DFT results

| formula | symmetry | system | theory | calculated VBM–CBM gap [eV] | lab value |
|---|---|---|---|---|---|
| rubidium yttrium cadmium nitride (RbYCdN2) | No. 16 | +1.2% biaxial strain parallel to (100) | PBE0@PBE | 1.72 | - |
| ordered Ba0.5Sr0.5TiO3 | No. 25 | - | HSE | 3.32 | Ba0.5Sr0.5TiO3 (alloy, Pm-3m): optical gap 3.2 eV (film, spin-coated at 8000 rpm on Si, annealed at 850 C, Tauc plot from reflectance) |
| Ta6C2N | P312 | +1.5% biaxial strain in the (0001) plane | GGA-PBE | 0.00 | - |
| B2AlSb3 | No. 44 | - | HSE06@PBE | 0.74 | - |